DFT results

Task: estimate the transition-state theory on r²SCAN+rVV10 (no better than guessing on published processes) result for the initial uptake of (tert-butyl)phosphine with no inhibitor on bare Si(100), with buckled dimers (p(2×2)) versus amorphous SiO2 with 4.1 OH per nm² (precursor at 10 Pa) (remark: this method missed its lab check on sticking probabilities; first steps on ideal surfaces, not a film's selectivity; one patch of a glass that a learned potential made; the limits are for a further step that takes 1 s or no time; the slab has a lower form; this approach missed its lab check on selectivity; uptake on SiO2 may be too low; uptake on bare Si may be too low).
Answer: lower limit of log10 of the uptake rate on bare Si over that on SiO2 (400 °C) 18.1, lower limit of log10 of the uptake rate on bare Si over that on SiO2 (500 °C) 14.4, lower limit of log10 of the uptake rate on bare Si over that on SiO2 (600 °C) 12.1, upper limit of log10 of the uptake rate on bare Si over that on SiO2 (400 °C) 20.1, upper limit of log10 of the uptake rate on bare Si over that on SiO2 (500 °C) 18.5 and upper limit of log10 of the uptake rate on bare Si over that on SiO2 (600 °C) 17.0